With r2SCAN meta-GGA, we obtain for InLaLi2 (space group P6_3/mmc, No. 194) a magnetic moment of 0.14 Bohr magnetons per atom.
Calculations on clinopyroxene-type VLiO3 with r2SCAN meta-GGA yield a magnetic moment of 0.00 Bohr magnetons per atom.
Calculations on GaPd4Mg3 (space group Im-3m, No. 229) with DFT (PBEsol) yield a magnetic moment of 0.00 Bohr magnetons per atom.
Calculations on cristobalite-type BPO4 with HSE06 hybrid DFT yield a magnetic moment of 0.00 Bohr magnetons per atom.
Calculations on Cd2HgPd (space group I4/mmm, No. 139) with DFT (PBE) yield a magnetic moment of 0.00 Bohr magnetons per atom.
Calculations on HgPtPd4Se (space group P4/mmm, No. 123) with r2SCAN meta-GGA yield a magnetic moment of 0.00 Bohr magnetons per atom.
Calculations on FeSi-type BeAu with r2SCAN meta-GGA yield a magnetic moment of 0.00 Bohr magnetons per atom.
Calculations on SrPoO3 (space group Pnma, No. 62) with r2SCAN meta-GGA yield a magnetic moment of 0.00 Bohr magnetons per atom.
With r²SCAN+rVV10, we obtain for Bi2Tl2CaSe2 (space group R-3m, No. 166) a magnetic moment of 0.00 Bohr magnetons per atom.
Calculations on Ag2AlIO6 (space group Fm-3m) with r2SCAN meta-GGA yield a magnetic moment of 0.00 Bohr magnetons per atom.
With r2SCAN meta-GGA, we obtain for NbInO4 (space group P2/c, No. 13) a magnetic moment of 0.00 Bohr magnetons per atom.
With r2SCAN meta-GGA, we obtain for hexagonal ZrO (space group P-62m) a magnetic moment of 0.00 Bohr magnetons per atom.
Calculations on Sn2Br3Cl3 (space group R3) with r²SCAN+rVV10 yield a magnetic moment of 0.00 Bohr magnetons per atom.
Calculations on BeLiGe (space group F-43m, No. 216) with DFT (PBEsol) yield a magnetic moment of 0.00 Bohr magnetons per atom.
With r2SCAN meta-GGA, we obtain for Ac2PI (space group R-3m, No. 166) a magnetic moment of 0.00 Bohr magnetons per atom.
With r²SCAN+rVV10, we obtain for Bi3IrRh2Zr3 (space group P3m1, No. 156) a magnetic moment of 0.00 Bohr magnetons per atom.
Calculations on Li9Na3As4 (space group Pm-3m, No. 221) with r2SCAN meta-GGA yield a magnetic moment of 0.00 Bohr magnetons per atom.
With r²SCAN+rVV10, we obtain for Li2CuP (space group F-43m) a magnetic moment of 0.00 Bohr magnetons per atom.
Calculations on AgSr2PBr2 (space group P6_3/mmc, No. 194) with r2SCAN meta-GGA yield a magnetic moment of 0.00 Bohr magnetons per atom.
Calculations on AlGaYb (space group P-3m1, No. 164) with r2SCAN meta-GGA yield a magnetic moment of 0.00 Bohr magnetons per atom.
With r2SCAN meta-GGA, we obtain for UK2O4 (space group I4/mmm, No. 139) a magnetic moment of 0.00 Bohr magnetons per atom.
Calculations on LiI (space group P6_3mc, No. 186) with DFT (PBEsol) yield a magnetic moment of 0.00 Bohr magnetons per atom.
With DFT (PBEsol), we obtain for Li7Lu2Ir3 (space group P4/mmm) a magnetic moment of 0.00 Bohr magnetons per atom.
With r2SCAN meta-GGA, we obtain for SiS4 (space group I-42d, No. 122) a magnetic moment of 0.00 Bohr magnetons per atom.
With r2SCAN meta-GGA, we obtain for NiLaN (space group P4_2/mmc, No. 131) a magnetic moment of 0.00 Bohr magnetons per atom.
Calculations on Cu2InCrSe4 (space group Pm) with r2SCAN meta-GGA yield a magnetic moment of 0.00 Bohr magnetons per atom.
With r2SCAN meta-GGA, we obtain for PtInSn (space group F-43m) a magnetic moment of 0.00 Bohr magnetons per atom.
Calculations on Ta3WH4 (space group P2/m) with r2SCAN meta-GGA yield a magnetic moment of 0.00 Bohr magnetons per atom.
Calculations on Rh3LuB2 (space group P6/mmm, No. 191) with r2SCAN meta-GGA yield a magnetic moment of 0.00 Bohr magnetons per atom.
With r2SCAN meta-GGA, we obtain for CsRuCuAs2 (space group I-4m2) a magnetic moment of 0.00 Bohr magnetons per atom.
Calculations on NiLa2N (space group Cmcm, No. 63) with r2SCAN meta-GGA yield a magnetic moment of 0.00 Bohr magnetons per atom.
Calculations on NbSnCl7 (space group Cm, No. 8) with r²SCAN+rVV10 yield a magnetic moment of 0.00 Bohr magnetons per atom.